Calculated properties

When polar orthorhombic Hf₀.₅Zr₀.₅O₂ (space group 29) with cation-site Y at 6.25% and compensating O vacancies on 1.56% of the O sublattice (uniform switching through the tetragonal structure, (111) film, ε_biax = +1%, one quasirandom Hf₁₅Zr₁₅Y₂O₆₃ cell) is calculated with DFT-PBEsol (remark: the same calculation in r2SCAN+rVV10 missed its lab check; real films switch at far lower fields), the intrinsic coercive field from the path's steepest slope (forward) is 10.7 MV/cm and the intrinsic coercive field from the path's steepest slope (backward) is 8.4 MV/cm.